Computed values

| compound | space group | system | functional | remark | result |
|---|---|---|---|---|---|
| amorphous InZnO_x (In/Zn = 2/1) | - | In atom (neighbours O at 2.12, 2.15, 2.16, 2.18 and 2.25 Å; H at 2.12 Å; nearest metal In at 3.19 Å; 2.12 Å from the defect) at interstitial H (charge 0; as H on metal; nearest metals Zn at 1.7 Å, In at 2.1 Å, Zn at 3.0 Å, Zn at 3.3 Å and In at 3.4 Å) | HSE06 on r2SCAN geometries | a learned potential made the glass; the structure isn't a minimum in HSE06; this form is never the stable one in HSE06 | s-orbital spin population in the atom's PAW sphere -0.010 electrons; on-site p spin magnetisation within the PAW radius 0.003 electrons; d contribution to the atomic spin moment inside the PAW sphere 0.015 electrons |
| indium(III) phosphide | - | pair made of H at an interstitial site and a vacant P site, ground-state structure at each charge state q | HSE | - | ΔE^f (q = 0, hydrostatic, ΔV/V_0 = -1.5%) -101 meV; ΔE^f (q = 0, hydrostatic, ΔV/V_0 = +1.5%) 87 meV; formation energy shift for q = 0 under -2% in-plane biaxial strain on (001), energetically preferred orientation -426 meV; formation energy shift for q = 0 under +2% in-plane biaxial strain on (001), energetically preferred orientation -30 meV; change in defect formation energy at -1% strain under uniaxial stress along [110] for charge state 0, most favorable orientation -113 meV; change in defect formation energy at +1% strain under uniaxial stress along [110] for charge state 0, most favorable orientation -8 meV |
| free-standing (100) slab of tetragonal (P42/nmc) Hf0.5Zr0.5O2 with 8 cation layers | - | Miller indices referred to a 3.6 × 3.6 × 5.2 Å cell, alternating Hf and Zr planes, 5 H2O adsorbed per 37 Å² cell on each surface | r2SCAN+rVV10 | not checked against measurements; some molecules are loosely bound and turn easily; sensitive to the arrangement of H | mean Bader charge of H2O bound to no cations (at the face with the lower vacuum level) 0.00 e; mean bond length of H2O with 1 nearest-neighbour cation at the face of lower vacuum energy 2.28 Å; average Bader charge q(H2O) at sites with 1 nearest-neighbour cation on the face of lower vacuum level 0.01 e |
| cubic ruthenium aluminide | Pm-3m | (211) face, 15.8 Å thick slab, relaxed (1×1) surface cell, cleaved between planes 1.22 Å apart, both surfaces terminated by Ru and Al, Al atom 1.16 Å below the topmost atom | r²SCAN | r2SCAN probably overstates the clean faces' magnetism | vertical shift from the bulk lattice site (positive towards the vacuum) -0.04 Å; in-plane displacement from the bulk position 0.11 Å; partial charge from Bader analysis 1.91 e; d_min(Al-Ru) 2.544 Å; atomic magnetic moment 0.01 Bohr magnetons |
| amorphous In-Ga-Zn-O (In:Ga:Zn = 3:1:1) | - | O atom (bonded to 3 In; 3.03 Å from the defect) at an O vacancy holding two H (charge +2; as one H on metal and a hydroxyl; the missing O was bonded to 3 In; nearest metals In at 1.8 Å, In at 2.5 Å, In at 2.7 Å, Zn at 3.3 Å and In at 3.5 Å) | LAK on r2SCAN geometries | such values missed their lab check; a learned potential made the glass | ¹⁷O quadrupole coupling C_Q (eQV_zz/h) 4.42 MHz |
| amorphous In2O3 | - | In atom (bonded to 5 O at 2.08 to 2.23 Å) (the higher in coupling of 2 such), melt-quench model no. 2, without defects | LAK on r2SCAN geometries | such values missed their lab check, which had only other elements; a learned potential made the glass | C_Q(¹¹⁵In) -135 MHz |
| amorphous InZnO_x (In/Zn = 1/2) | - | In atom (with a share of the trapped electrons; neighbours O at 2.22, 2.22, 2.35 and 2.43 Å; nearest metal Zn at 2.69 Å; 1.93 Å from the defect) at an O vacancy holding one H (charge -1; as H on metal; the missing O was bonded to 1 In and 3 Zn; nearest metals In at 1.9 Å, Zn at 1.9 Å, Zn at 2.3 Å, Zn at 2.4 Å and Zn at 3.6 Å) | LAK ΔSCF on r2SCAN geometries | not checked against measurements; a learned potential made the glass; it may ionize in a larger cell; metals trap two of the electrons, and in HSE06 such forms are almost never as stable as charge +1; without the cell's charged background, about 0.2 eV higher per unit of positive charge | In 3d core-level binding energy shift relative to the In average in the defect-free film -0.59 eV |
| butanal adsorbed on Si0.5Ge0.5(100)-(2×1), with one H on each dimer atom | - | intact molecule, surface coverage 0.82 nm^-2 | rev-vdW-DF2//r2SCAN+rVV10 | not checked against measurements; one random arrangement of the alloy; at best metastable, as a reacted form is lower in r2SCAN+rVV10 | adsorption energy E_ads (negative = exothermic) -0.33 eV |
| HCHO adsorbed on Mo/Si-terminated tetragonal MoSi2(110) | - | - | rev-vdW-DF2 | this method missed its lab check | E_ads (negative if bound) -1.94 eV; formation energy referenced to gas-phase CH4, H2O and H2 0.40 eV |
| Ta | Im-3m | free-standing 1.33 nm diameter [110] nanowire, 36 atoms per repeat | r²SCAN | - | proportion of bulk bonds up to 3.44 Å long missing from the unrelaxed as-cut structure 22 %; proportion of under-coordinated atoms in the unrelaxed, as-cut geometry 67 % |
| aqueous [Ru(C3H4N2)2(H2O)4]³⁺ | - | octahedral, doublet, ligand bound by 2 ring N, protonated at ring N ×2; ligand, in any protonation state: pyrazole | ωB97M-V/SMD//B3LYP-D4 with no outer waters | - | energy of the highest occupied molecular orbital -9.864 eV; lowest virtual orbital energy ε_L (possibly a diffuse state) -2.116 eV; ΔG_solv (implicit solvent) -1716.8 kJ/mol; total dipole moment (COM origin) 12.55 D |
| W in place of Hf at the 180° domain wall on (010) in polar orthorhombic (Pca21) HfO2 | - | with the tetragonal pattern kept and the polar layers in register, charge +2, defect at (0, 0, 0) of the non-polar parent's cell, one defect per 53 Å² of wall | LDA on r2SCAN+rVV10 geometries | not checked against measurements; uncorrected for its images' field, which can attract the wall | trapping energy of the defect at the domain wall, positive if attractive 0.525 eV; magnitude of the energy change of the defect from one domain to the other 0.002 eV |
| 4H-SiC | P63mc | As on Si's site next to interstitial C, 4H polytype, charge 0, spin 1/2, on the hexagonal site of Si, about Cs symmetry, nucleus: As with 4 C at 1.77 to 1.93 Å, part of the defect, 1.77 Å from the atom with the most spin | HSE | - | ⁷⁵As nuclear quadrupole coupling constant -101 MHz; EFG asymmetry parameter η 0.11; atomic spin population (Voronoi partitioning) 0.017 electrons; s-orbital spin population in the atom's PAW sphere -0.003 electrons; spin-up minus spin-down p occupation in the atom's PAW sphere -0.012 electrons; integrated d spin density inside the atomic PAW sphere 0.020 electrons |
| V2AlC | P63/mmc | H trapped at a vacancy of V | r2SCAN+rVV10 on rescaled r2SCAN geometries | not checked against measurements | log₁₀ c_v for 50% H trapping at 100 °C (c_v in vacancies per host atom) -8.9; log₁₀ c_v for 50% H trapping at 400 °C (c_v in vacancies per host atom) -5.2; log₁₀ c_v for 50% H trapping at 800 °C (c_v in vacancies per host atom) -3.5 |
| amorphous In-Ga-Zn-O (In:Ga:Zn = 2:1:1) | - | O atom (neighbours Ga at 1.92 Å (which has 6 O), In at 2.01 Å (5 O), In at 2.06 Å (4 O); 3.33 Å from the defect) at an O vacancy holding one H (charge -1; as H on metal; the missing O was bonded to 3 In and 1 Zn; nearest metals Zn at 1.9 Å, In at 2.2 Å, In at 2.2 Å, In at 2.8 Å and Zn at 3.5 Å) | LAK ΔSCF on r2SCAN geometries | not checked against measurements; a learned potential made the glass; it may ionize in a larger cell; metals trap two of the electrons, and in HSE06 such forms are almost never as stable as charge +1; without the cell's charged background, about 0.2 eV higher per unit of positive charge | O 1s core-level binding energy shift relative to the O average in the defect-free film -0.12 eV |
| clean C54-TiSi2(001) | - | S atom (in SH; bonded to H, and to Si and Ti of the surface) of reacted H2S (split into SH (on Si and Ti) and H (on Si and Ti)), adsorbed at a surface density of 0.64 × 10¹⁴ per cm² | r2SCAN ΔSCF on r2SCAN+rVV10 geometries | its lab check passed, but had no case like this; the thin slab distorts; the surface is metastable, as it has a lower form; other products may be lower | S 2p3/2 BE (vs. E_F, one-point calibration to experiment) 162.53 eV |
| HfF4(100) with an extra HfF4 formula unit | - | reaction HfCl2* + F* + HCl(g) → HfCl3* + HF(g) at the added Hf atom (originally bonded to 6 F), cell area 1.52 nm² | rev-vdW-DF2//r2SCAN+rVV10 | not checked against measurements | reaction energy of the ligand uptake step 0.15 eV |
| a-In-Ga-Zn-O (In:Ga:Zn = 1:4:1) containing an H_i defect | - | OH species in charge state -1, O–Ga bond length 1.86 Å, O–Zn bond length 1.93 Å, nonbonded H···O 1.58 Å to the next O | r²SCAN | a learned potential made the glass; this method's wavenumbers just missed their lab check | ω(O-H), harmonic stretch 3077 cm^-1; d_O-H 0.994 Å; Bader charge of H 0.65 e |
| β-Si3N4(0001) with 6.0 NH2 and 6.0 NH per nm² | - | band of the N-H stretch of hydrogen-bonded NH bonded to two Si (the lower in wavenumber of 2 such; one mode per cell) at the reacting site after the step N-H* + SiMe3Cl → N-SiMe2Cl* + CH4, 1.5 nm² cell | r2SCAN+rVV10 | not checked against measurements; the product may have lower forms | infrared intensity per cell for polarization perpendicular to the surface 89 km/mol |
| zinc-blende GaP | F-43m | La on Ga's site, neutral, 1e20 defects/cm³ | PBEsol (partly with r2SCAN force constants) + T-matrix and Boltzmann transport | the same calculation in r2SCAN missed its lab check; from a small supercell, whose images affect the defect strongly; rough, as an atom is too loosely held to be harmonic | mean defect-induced phonon scattering rate at 0.5 THz 0.61 ns⁻¹; mean defect-induced phonon scattering rate at 1 THz 210 ns⁻¹; mean defect-induced phonon scattering rate at 1.5 THz 17 ns⁻¹; mean defect-induced phonon scattering rate at 2 THz 60 ns⁻¹; mean defect-induced phonon scattering rate at 3 THz 72 ns⁻¹ |
| Zn and Si co-doped wurtzite GaN (8.33% and 8.33% of cation sites, respectively) | - | zero stress, single Ga40Zn4Si4N48 SQS, homogeneous polarization switching via the nonpolar h-BN-like phase | HSE06 on r2SCAN+rVV10 geometries | not checked against measurements | ΔE_sw (switching barrier) 462.9 meV per formula unit |
| ruthenium metal | - | Ta at a substitutional site | GGA-PBEsol | this method missed its lab check | defect relaxation volume 4.0 Å^3; rate of change of formation energy with (001) in-plane biaxial tensile strain -103 meV/%; slope of defect formation energy vs. axial tensile strain, uniaxial stress in the [100] direction -38 meV/% |
| O vacancy in amorphous In–Ga–O with a cation ratio In:Ga of 1:1 | - | simulation cell of 180 atoms, sample ID 2, Fermi level at the conduction band bottom, energies vs. ½O2 | DD-PBE0 | a learned potential made the glass; not checked against measurements; corrected for the glass's own relaxation | formation energy E^f[X^q] of the lowest-energy site, q = +2 3.20 eV |
| the reaction Ta(CH3)Cl2* → TaCl2* + CH3* on Al-terminated Al3Ta(110) | - | - | optB88-vdW//rev-vdW-DF2 | the same calculation in rev-vdW-DF2 missed its lab check | activation energy (E_a) relative to the adsorbed reactant state 0.59 eV |
| diamond cubic Si | Fd-3m | interstitial Ca, in its lowest form at each charge | r²SCAN | the spin is unsure; one charge would lose its carrier to a band | (+1/0) charge transition level above the VBM 0.80 eV; dε(+1/0)/dP, referenced to the VBM -18 meV/GPa; pressure coefficient of the (+1/0) transition level relative to the conduction band, as depth below the CBM 0 meV/GPa |
| NiAl (CsCl-type) Σ7(321)[-111] STGB with S substituted for Al | - | solute concentration per unit boundary area: 1.09 nm⁻² | RPBE | not checked against measurements | segregation energy at the most favourable site relative to the corresponding bulk NiAl site, negative if bound -0.96 eV |
| perovskite SrTiO3 supercell of 8 formula units with 1 Ti replaced by Sc and another 1 by Nb | - | most stable configuration found, fully relaxed, monoclinic Cm, pseudocubic a ≤ b ≤ c | DFT-LDA | the same calculation in PBEsol on the r2SCAN+rVV10 structure missed its lab check; functionals give different space groups | electronic contribution to the permittivity along a 5.81; electronic dielectric constant ε_∞ along b 5.97; c-axis electronic dielectric constant 5.97 |
| Al adatom on Al/Sc-terminated C15 Al2Sc(110) | - | unreconstructed surface, lowest-energy termination | r²SCAN | this method missed its lab check on pure metals' adatoms; a lower path may exist; uses lower magnetic states in which it wasn't relaxed; this ideal face wouldn't be stable in equilibrium | hopping barrier across [-110] 1.94 eV |
| pristine Cu(111) | - | Ge atom (in F3Ge; bonded to 3 F, and to Cu of the surface) of reacted GeF4 (split into F3Ge (on Cu) and F (on Cu)), adsorbed at a surface density of 1.14 × 10¹⁴ per cm² | r2SCAN ΔSCF on r2SCAN+rVV10 geometries | not checked against measurements; a 3p hole stands in for the 3d one; other products may be lower | Ge 3d5/2 binding energy shift relative to Ge bonded to 4 F in gas-phase GeF4, with the work function of the adsorbate-free surface added -5.76 eV; initial-state contribution to ΔCEBE(Ge 3d5/2) w.r.t. Ge bonded to 4 F in an isolated GeF4 molecule, with the work function φ of the adsorbate-free slab added -2.19 eV; core-hole relaxation component of the germanium 3d5/2 binding energy shift relative to Ge bonded to 4 F in an isolated GeF4 molecule, vacuum-aligned by adding the work function of the adsorbate-free slab -3.57 eV |
| adsorbed CH2CHCH2 on the (321) surface of molybdenum | - | A = 1.11 nm² | r2SCAN+rVV10//rev-vdW-DF2 | a forced packing, past saturation | integral formation energy per adsorbate at 8.1 nm⁻², CH4(g)/H2(g) references 3.06 eV |
| hydroxylated m-HfO2(-111) (2.3 terminal OH nm⁻², 2.3 bridging OH nm⁻²) | - | reaction OH* + aniline → NHPh* + H2O (surface group's replacement), surface supercell of 1.31 nm² | rev-vdW-DF2//r2SCAN+rVV10 | not checked against measurements; a higher saddle may lie on the way; the barrier may be largely the molecule's release from another site | energy barrier measured from the adsorbed state 1.03 eV; E_TS − E(separated reactants) -0.35 eV; activation energy of the reverse reaction starting from the adsorbed products 0.42 eV; overall kinetic barrier for reaction and desorption (largest cumulative climb between any state and a later one) 1.64 eV |
| β-gallia | C2/m | pair made of N at the O position and C at the O position, charge -1, at a 3-fold site of O, C1 but nearly Cs symmetry, atom: the defect's N, with 1 C and 3 Ga as neighbours | r²SCAN | - | highest local vibrational mode (LVM) frequency with only this atom allowed to move 687 cm^-1; single-atom vibrational frequency along the axis of intermediate stiffness with all other atoms frozen 676 cm^-1; lowest vibrational wavenumber from the single-atom partial Hessian (all other atoms frozen) 629 cm^-1 |